First-principles data

vdW-DF2 predicts that N₂O on an otherwise clean Ru(0001) surface (not dissociated, surface concentration 0.99E14 cm-2) (remark: the same calculation in r2SCAN+rVV10 missed its lab check; at best metastable, as a reacted form is lower in r2SCAN+rVV10) has an adsorption energy, negative when adsorption is favourable of -0.55 eV.
r²SCAN ΔSCF gives an O atom (neighbours Ga at 1.81 Å (which has 5 O), Zn at 2.00 Å (5 O), In at 2.06 Å (6 O), Zn at 2.45 Å (5 O); 2.5 Å from the defect) at interstitial H (charge -1; as H on metal; nearest metals Zn at 1.7 Å, Ga at 1.8 Å, Zn at 2.2 Å, Ga at 2.9 Å and Ga at 3.1 Å) in amorphous InGaZnO4 of low density (5.53 g/cm³) (remark: not checked against measurements; a learned potential made the glass; usually not the lowest form at this charge; without the cell's charged background, about 0.2 eV higher per unit of positive charge) an O 1s BE shift vs. mean O BE of the defect-free film of -0.52 eV.